Calculated properties

GdWO$_4$Cl in C2/m, No. 12, chlorine-site selenium, substitution level 1/4
functional: PBEsol
lattice constant a: 10.56 Å
lattice constant b: 7.317 Å
lattice constant c: 6.802 Å
mean distance from the doped site to its 2 nearest neighbours: 2.876 Å
change in volume per atom: 1.178 %

SrCaNI in P$\bar{6}$m2, No. 187
functional: r2SCAN
lattice constant a: 3.907 Å
lattice constant c: 15.03 Å

TaV2Mn3 in P4/mmm
functional: r2SCAN
lattice constant a: 2.924 Å
lattice constant c: 8.775 Å
density: 9.910 g/cm³
mean distance to the nearest neighbour: 2.516 Å
shortest distance between two atoms: 2.498 Å

CdTe, cadmium-site ruthenium, substitution level 1/16
functional: r2SCAN
lattice constant a: 6.522 Å
mean distance from the doped site to its 4 nearest neighbours: 2.631 Å
change in volume per atom: -1.597 %

Au$_4$AgCu$_2$ in Pbam, No. 55, gold-site palladium (12-fold site), substitution level 1/16
functional: r2SCAN
lattice constant a: 5.363 Å
lattice constant b: 10.28 Å
lattice constant c: 4.188 Å
mean distance from the doped site to its 12 nearest neighbours: 2.827 Å
change in volume per atom: -0.679 %

Ca4Al6O13 in I-43m, C substituting for Al, 1 in 12
functional: r2SCAN
lattice constant a: 8.682 Å
mean distance from the doped site to its 4 nearest neighbours: 1.391 Å
change in volume per atom: -3.790 %

cobaltite (CoAsS), arsenic-site tellurium, substitution level 1/8
functional: r2SCAN
lattice constant a: 5.610 Å
lattice constant b: 5.612 Å
lattice constant c: 5.606 Å
mean distance from the doped site to its 4 nearest neighbours: 2.431 Å
change in volume per atom: 2.636 %

Ca2Ni3AlSi4 in P-4m2, Tl substituting for Al, 1 in 4
functional: r2SCAN
lattice constant a: 3.975 Å
lattice constant c: 10.01 Å
mean distance from the doped site to its 8 nearest neighbours: 2.755 Å
change in volume per atom: 1.543 %

CoCl$_3$ in P$\bar{3}$1m, No. 162
functional: r2SCAN+rVV10
lattice constant a: 5.715 Å
lattice constant c: 5.750 Å
density: 3.375 g/cm³
mean distance to the nearest neighbour: 2.239 Å
mean spacing of the layers: 5.750 Å

Ti$_4$GaAlN$_2$ in P$\bar{6}$m2, No. 187
functional: r2SCAN
lattice constant a: 2.988 Å
lattice constant c: 13.43 Å

scheelite-type SrWO$_4$, tungsten-site tellurium, substitution level 1/10
functional: HSE06
lattice constant a: 5.450 Å
lattice constant c: 11.99 Å
mean distance from the doped site to its 4 nearest neighbours: 1.814 Å
change in volume per atom: 0.056 %

PtZnIn, (110)-oriented film, ~11 Å thick
functional: PBEsol
lattice constant a: 4.344 Å
lattice constant b: 6.144 Å
mean distance to the nearest neighbour: 2.607 Å
height between the outermost atoms: 8.970 Å

TaNb$_3$C$_4$ in Pm$\bar{3}$m, No. 221, tantalum-site vanadium, substitution level 1/4
functional: PBEsol
lattice constant a: 4.431 Å
mean distance from the doped site to its 6 nearest neighbours: 2.186 Å
change in volume per atom: -1.032 %

IrRh3 in I4/mmm
functional: r2SCAN
lattice constant a: 3.809 Å
lattice constant c: 7.624 Å

LaAgAl$_4$Ge$_2$ in R$\bar{3}$m, No. 166
functional: r2SCAN
lattice constant a: 4.252 Å
lattice constant c: 32.05 Å

Sc3Pd2Zn7 in C2/m, Pt substituting for Pd, 1 in 6
functional: r2SCAN
lattice constant a: 8.952 Å
lattice constant b: 5.166 Å
lattice constant c: 8.957 Å
mean distance from the doped site to its 6 nearest neighbours: 2.605 Å
change in volume per atom: 0.093 %